Compound	Space group	Case	Method	Result
Ni5CrO8	R-3m, rhombohedral	-	r2SCAN	largest spin moment on one atom 2.660 μB
HfZr2TiSe8	Amm2, orthorhombic	-	PBEsol	calculated band gap 0.23 eV
GaAl3N4	P-43m, cubic	at 12 GPa	PBEsol	lattice constant a 4.330 Å; density 4.227 g/cm³; mean distance to the nearest neighbour 1.869 Å; shortest distance from Ga to its first shell of neighbours 1.915 Å; longest distance from Ga to its first shell of neighbours 1.915 Å; change in volume -5.283 %
Cu6GaPb	Pmm2, orthorhombic	-	PET-OMAD-S (machine-learned potential)	bulk modulus 105 GPa